DFT results

gas-phase reaction V(NtBu)Br3 → V(NtBu)Br2 + Br | a collision-limit estimate on ωB97M(2)//PBE0-D3(BJ) (remark: not checked against measurements) | common logarithm of an upper bound on the high-pressure-limit rate constant in s⁻¹ at 200 °C -18.0 | common logarithm of an upper bound on the high-pressure-limit rate constant in s⁻¹ at 300 °C -11.6 | common logarithm of an upper bound on the high-pressure-limit rate constant in s⁻¹ at 400 °C -7.2
gas-phase reaction MoOF4 + cyclo[OSiH2OSiH2OSiH2OSiH2] → MoO(OSiH2OSiH2OSiH2OSiH2F)F3, second reactant: a molecular model of a siloxane ring of four Si; surface modeled: silica | PBE0-D3(BJ)//ωB97X-D3(BJ) (ωB97X-V for some structures) (remark: not checked against measurements) | 298 K activation enthalpy for the singlet channel measured from the separated-reactant asymptote 21.0 kJ mol⁻¹
boron-doped wurtzite Al0.67Sc0.33N (2.08% of cation sites), stress-free, one quasi-random Al31Sc16BN48 cell | DFT-LDA (remark: not checked against measurements) | a-axis lattice constant 3.246 Å | unit-cell parameter c 4.881 Å
Cl_Bi point defect in suspended monolayer BiOCl | HSE (remark: such values missed their lab check) | trap level Et − Ev (2+/0) 0.75 eV | trap depth Ec − Et (2+/0) 3.02 eV | absolute (+2/0) transition level (vacuum level = 0) -7.43 eV
amorphous Ta2O5 surface bearing 4.7 OH groups per nm², inhibitor layer of pyridine (bound by pyridine → pyridine*), 1.27 nm² cell | ωB97M-V//r²SCAN+rVV10 (remark: r2SCAN+rVV10 missed its lab check on layers' densities and losses; one patch of a glass that a learned potential made; the slab has a lower form) | ΔE per molecule added, θ = 0 → 0.8 nm⁻² -1.54 eV
titanium disilicide (space group Fddd, No. 70), P at an interstitial site, another low site, P takes a site of Si and pushes that atom out, P next to 3 Si and 4 Ti, host Si displaced off the lattice sites, 0.44 Å from the nearest ideal Si site | r²SCAN | energy quantum of the softest of the three localised phosphorus vibrations with the host held fixed 23 meV | second-lowest of the three local vibrational mode energies of P (host atoms fixed) 36 meV | energy of the highest of the three local vibrational modes of P in a frozen host lattice 52 meV
(101)-oriented α-cristobalite SiO2 with a single-silanol surface concentration of 4.9 × 10¹⁴ cm⁻², surface O atom (bonded to Si, and to V of the adsorbate; 0.1 Å above the adsorbate-free surface's top heavy atom) beside the adsorbed product of the step O-H* + VOCl3 → O-VOCl2* + HCl, coverage 0.61 per nm² | HSE06 ΔSCF on r²SCAN+rVV10 geometries (remark: its lab check passed, but had no case like this; the product may have lower forms) | O 1s core-level binding energy (CLBE, from the surface's pre-adsorption vacuum level, aligned to one measured peak) 537.94 eV | ΔEB(O 1s) relative to the substrate line -0.01 eV
two-atom system of uncharged Li and Te in free space, lowest electronic state found, head-on collision, by centre-of-mass energy | scalar-relativistic Hartree-Fock (remark: not checked against measurements) | distance of closest approach at 1 eV 1.821 Å | distance of closest approach at 3 eV 1.657 Å | distance of closest approach at 10 eV 1.370 Å | distance of closest approach at 30 eV 1.061 Å | distance of closest approach at 100 eV 0.771 Å | distance of closest approach at 300 eV 0.545 Å
fluorinated monoclinic HfO2(-111) with a surface F density of 18.3 × 10¹⁴ cm⁻², surface Hf atom (bonded to 3 O and 4 F, and to O of the adsorbate; 2.2 Å below the adsorbate-free surface's top heavy atom) beside intact adsorbed Mo(CO)6, coverage 0.76 per nm² | r²SCAN on r²SCAN+rVV10 geometries (remark: the surface is metastable, as it has a lower form; a bond of the surface opens; less sure, as electrons probably drifted into a level that the hole pulls down) | Q_Bader of Hf (final state, incl. core-hole charge) 2.83 e
tantalum disilicide (space group P6222, No. 180), Ta interstitial | GGA-PBEsol (remark: not checked against measurements) | E_f,eff (300 °C, stoichiometric composition) 6.84 eV
MoOCl on the Mo/Si-terminated (110) surface of tetragonal MoSi2 | detailed balance with unit sticking on rev-vdW-DF2 (remark: this method missed its lab check on binding energies) | log10 k_des(200 °C) in s⁻¹ -38.4 | log10 k_des(300 °C) in s⁻¹ -28.5 | log10 k_des(400 °C) in s⁻¹ -21.5
β-Si3N4(0001) surface terminated with 6.0 NH2 and 6.0 NH per nm², band of the antisymmetric N-H stretch of weakly hydrogen-bonded NH2 bonded to Si (one mode per cell) at the reacting site after the step N-H* + SiMe3Cl → N-SiMe3* + HCl, 1.5 nm² cell | r²SCAN+rVV10 (remark: such values missed their lab check in r2SCAN+rVV10; the product may have lower forms; rough for a hydrogen-bonded group) | band position with Morse anharmonic correction 3460 cm⁻¹
FSG (SiOF) with 7 at.% F (modeled as Si36F8O68), reaction Si-F + HBr → Si-Br + HF of one molecule with one Si-F bond, at one 1.58 Å bond picked as typical, with the attacked Si bonded to F at 1.58, O at 1.60, O at 1.62 and O at 1.62 Å, and the leaving F to 1 Si | r²SCAN on r²SCAN+rVV10 geometries (remark: not checked against measurements; the glass is a bond-switching model) | pre-reactive complex energy relative to the separated reactants (free molecule and empty glass) -0.13 eV
silicon, substitutional Al impurity complexed with C at an interstitial site, charge 0, spin 1/2, about C2v symmetry, nucleus: Si with 4 Si at 2.33 to 2.36 Å, 3.24 Å from the atom with the most spin, mean of 4 alike | r²SCAN on HSE06 geometries | Voronoi spin population of the atom 0.035 electrons
low-density amorphous InGaZnO4 (5.53 g/cm³), In atom (bonded to 6 O at 2.15 to 2.25 Å), defect-free, quenched sample 2 | r²SCAN with semicore states (remark: such values missed their lab check, which had only other elements; a learned potential made the glass; the sign means little, as η is near 1) | ¹¹⁵In quadrupolar coupling constant C_Q 137 MHz
4H-silicon carbide, Sc replacing C, 4H polytype, hexagonal (h) C site, charge +1, Sc relaxed off the site, like an interstitial beside a vacancy | r²SCAN | Sc off-site displacement Δr 1.48 Å
the gas-phase dissociation ReO3Cl⁻ → ReO2Cl + O⁻ | ωB97M-V//ωB97X-D3(BJ) (remark: not checked against measurements) | dissociation energy D_0 6.28 eV
amorphous In-Ga-Zn-O (In:Ga:Zn = 1:1:2), Ga atom (neighbours O at 1.79, 1.84, 1.92 and 1.95 Å; nearest metal Zn at 2.73 Å; 2.45 Å from the defect) at interstitial H (charge +1; as a hydroxyl; nearest metals Ga at 2.5 Å, Zn at 2.6 Å, Zn at 2.6 Å, Ga at 2.7 Å and In at 2.7 Å) | r²SCAN (remark: not checked against measurements; a learned potential made the glass; without the cell's charged background, about 0.2 eV higher per unit of positive charge; with the core hole its sign may differ) | initial-state contribution to the Ga 1s binding energy shift from the average over Ga atoms in the defect-free film 0.09 eV | initial-state Ga 1s core-level binding energy shift relative to the same atom in the defect-free structure 0.53 eV
Ruddlesden-Popper Ba2HfO4, (001) film at 0% biaxial strain, space group I4/mmm, the ideal Ruddlesden-Popper cell's axes a ≤ b | r²SCAN+rVV10 (remark: not checked against measurements) | a-axis lattice constant 4.152 Å | b 4.152 Å | c-axis length 13.436 Å | V/f.u. 115.82 Å3 | mean bridging-anion bond angle between neighbouring octahedra 180.0 °
tungsten disilicide (space group I4/mmm, No. 139), C11b structure, in biaxial tension in (100), equal strains in the plane, free along its normal | r²SCAN (remark: past the first instability in r2SCAN) | average biaxial true stress at 10% equibiaxial strain 32.1 GPa | average biaxial true stress at 11.4% equibiaxial strain 32.8 GPa | average biaxial true stress at 12% equibiaxial strain 32.8 GPa | average biaxial true stress at 13% equibiaxial strain 31.8 GPa | average biaxial true stress at 14% equibiaxial strain 27.2 GPa
S/Al(111) with 4.8 S atoms nm⁻² adsorbed on the originally clean surface, 0.83 nm² cell | r²SCAN+rVV10 (remark: this method missed its lab check on level shifts) | surface work function 4.73 eV | work-function difference, modified minus unmodified surface 0.54 eV
adsorbed Cu monomer on a pseudomorphic Pd double layer on Ru(0001) | transition-state theory on RPBE with r²SCAN+rVV10's prefactor (remark: not checked against measurements; the added element's arrangement is assumed) | hopping rate per path in the easiest direction at 25 °C 6.4e+10 s⁻¹
hydrogenated amorphous silicon carbonitride (SiCN:H) with 39% H (modelled as Si36N22C28H54), reaction Si-N + CH3OH → Si-OCH3 + H-N of one molecule with one Si-N bond, at one 1.77 Å bond picked as typical, with the attacked Si bonded to 1 N and 3 C, and the leaving N to 3 Si at angles of 113° and 119° to the bond, with the molecule beside it, before it reacts | r²SCAN+rVV10 (remark: the glass is a bond-switching model) | Si(attacked)–N(leaving) distance 1.78 Å | distance between the attacked Si and the O of the molecule 3.71 Å | d(O_molecule–H_transferred) 0.98 Å | distance of the transferred hydrogen atom from the leaving nitrogen atom 2.01 Å
(Al, Sc)-codoped Pbcn HfO2 with 6.25% Al and 6.25% Sc on the cation sublattice and 3.12% compensating vacancies on the O sublattice, stress-free, one quasi-random Hf28Al2Sc2O62 cell | HSE06 on r²SCAN+rVV10 geometries (remark: not checked against measurements) | E_HOMO − E_HOMO(polar Pca2_1 phase), anion-aligned -0.41 eV | conduction-band-minimum shift from the polar Pca21 phase's value, anion-aligned -0.40 eV
gas-phase dissociative ionization e⁻ + ZrCl2(NEt2) → ZrCl2⁺ + NEt2 + 2 e⁻ | B2GP-PLYP-D3(BJ)//ωB97X-D3(BJ) (remark: not checked against measurements) | reaction threshold energy from thermochemistry at 0 K 11.47 eV
ZrSi2 (space group Cmcm), H migration by the interstitial mechanism, no tunneling, in the fastest direction, along [100] | PBEsol + harmonic transition-state theory on rescaled r²SCAN geometries and vibrations (remark: not checked against measurements; most of the impurity would be trapped at vacancies, so a measured diffusivity would be lower) | base-10 logarithm of the diffusivity D (m²/s) at 100 °C -9.3 | base-10 logarithm of the diffusivity D (m²/s) at 400 °C -7.8 | base-10 logarithm of the diffusivity D (m²/s) at 800 °C -7.2 | activation energy for diffusion from the Arrhenius slope at 400 °C 0.25 eV | base-10 logarithm of the Arrhenius prefactor for diffusion in m²/s at 400 °C -6.0
pristine W(110), reaction [C2H3O2]* + HfCp2Cl2 → Cl* + [C2H3O2]Hf(C5H5)2Cl* (HfCp2Cl2 = dichlorobis(cyclopentadienyl)hafnium) at a full inhibitor layer of acetic acid (bound by AcOH → C2H3O2* + ½ H2; 7.4 per nm²), 1.48 nm² cell, gas at 10 Pa | transition-state theory on rev-vdW-DF2//r²SCAN+rVV10 (remark: not checked against measurements; from a constrained structure, not a true saddle; with estimated vibrations) | Arrhenius parameter Ea for the rate constant from the adsorbed state at 250 °C 5.52 eV | log10 of the rate constant from the adsorbed state in s⁻¹ at 250 °C -41.2 | decadic logarithm of the reaction probability per incident molecule at 250 °C -55.5
single Ga atom on freestanding pristine graphene, where it lands | r²SCAN+rVV10 (remark: the spin state depends on the k-mesh) | Hirshfeld magnetic moment of Ga 0.00 μ_B | net spin moment 0 μ_B
polar o-ZrO2 with 6.25% of the cations replaced by Ti, (001) film at -1% biaxial strain, one quasi-random Zr30Ti2O64 cell, single domain, axis 1 the long one and 3 along the polarization as counted from fluorite | r²SCAN (remark: not checked against measurements) | stiffness coefficient C11 345 GPa | stiffness coefficient C22 377 GPa | stiffness coefficient C33 381 GPa | stiffness coefficient C23 122 GPa | stiffness coefficient C13 90 GPa | stiffness coefficient C12 133 GPa
the reaction CH3CCH* → CH3C* + CH* on Al/Rh-terminated RhAl(110) | optB88-vdW//rev-vdW-DF2 (remark: the same calculation in rev-vdW-DF2 missed its lab check) | forward barrier Ea,fwd, referenced to the adsorbed reactant 1.93 eV | transition-state energy relative to the gas-phase reactant -0.27 eV
gaseous Mo(CO)(NH3)⁻, quartet, anion of: ammine(carbonyl)molybdenum | PBE0-D3(BJ)//ωB97X-D3(BJ) (remark: the doublet is spin-contaminated, so the true gap may differ much) | doublet–quartet electronic energy gap (ED − EQ) 0.41 eV
the gas-phase dissociative electron attachment e⁻ + YH(OEt)2 → YH(OEt)⁻ + OEt | B2GP-PLYP-D3(BJ)//ωB97X-D3(BJ) (remark: not checked against measurements; a structure keeps a stray imaginary mode) | reaction threshold energy from thermochemistry at 0 K 4.17 eV